Calculated properties

transition-state theory on PBEsol predicts that a single Rh adatom at an A-type step on Rh(111) with 50% Sn in the edge row, at every other site (remark: the same calculation in r2SCAN+rVV10 missed its lab check on barriers; the added element's arrangement is assumed; the prefactor is assumed, and may be tenfold off; only a scale, as the barrier is under 3 kT) has a rate per path of descending the step by exchange (400 °C) of 1e+11 s⁻¹.

transition-state theory on r2SCAN+rVV10 with RPBE's prefactor gives a single Ru adatom at a B step (with a triangular microfacet) of fcc Co(111) (remark: this method missed its lab check on barriers; the prefactor is assumed, and may be tenfold off; only a scale, as the barrier is under 3 kT) a rate per path of descending the step by exchange (400 °C) of 1.4e+11 s⁻¹.

transition-state theory on r2SCAN+rVV10 with PBEsol's prefactor gives an isolated Ru adatom at the B-type step of Ru(0001), triangular microfacet, with every third step-edge site occupied by Co (remark: this method missed its lab check on barriers; the program warned about an electronic state; functionals disagree on its spin; the added element's arrangement is assumed; the prefactor is assumed, and may be tenfold off) a rate per path of descending the step by exchange (25 °C) of 1.7e+09 s⁻¹, a rate per path of descending the step by exchange (100 °C) of 7.7e+09 s⁻¹, a rate per path of descending the step by exchange (250 °C) of 4.5e+10 s⁻¹ and a rate per path of descending the step by exchange (400 °C) of 1.2e+11 s⁻¹.

transition-state theory on RPBE with PBEsol's prefactor gives a single Ir adatom at an A-type step on Ir(111) with 50% Co in the edge row, at every other site (remark: the same calculation in r2SCAN+rVV10 missed its lab check on barriers; the adatom is metastable, as it's lower once it enters or rearranges the surface; the added element's arrangement is assumed; the prefactor is assumed, and may be tenfold off) a rate per path of descending the step by exchange (25 °C) of 5.7e+08 s⁻¹, a rate per path of descending the step by exchange (100 °C) of 3.1e+09 s⁻¹, a rate per path of descending the step by exchange (250 °C) of 2.2e+10 s⁻¹ and a rate per path of descending the step by exchange (400 °C) of 6.4e+10 s⁻¹.

transition-state theory on r2SCAN+rVV10 gives a single Rh adatom at a square-microfacet (A-type) step on the Cu(111) surface (remark: this method missed its lab check on barriers; the adatom is metastable, as it's lower once it enters or rearranges the surface; the prefactor is assumed, and may be tenfold off; only a scale, as the barrier is under 3 kT) a rate per path of descending the step by exchange (100 °C) of 1.4e+11 s⁻¹, a rate per path of descending the step by exchange (250 °C) of 3e+11 s⁻¹ and a rate per path of descending the step by exchange (400 °C) of 4.7e+11 s⁻¹.

transition-state theory on PBEsol with r2SCAN+rVV10's prefactor gives a single Mo adatom at a close-packed step, with Ta in every second site of its edge, of Mo(110) (remark: the same calculation in r2SCAN+rVV10 missed its lab check on barriers; the added element's arrangement is assumed; the prefactor is assumed, and may be tenfold off) a rate per path of descending the step by exchange (25 °C) of 1.2 s⁻¹, a rate per path of descending the step by exchange (100 °C) of 340 s⁻¹, a rate per path of descending the step by exchange (250 °C) of 220000 s⁻¹ and a rate per path of descending the step by exchange (400 °C) of 7.8e+06 s⁻¹.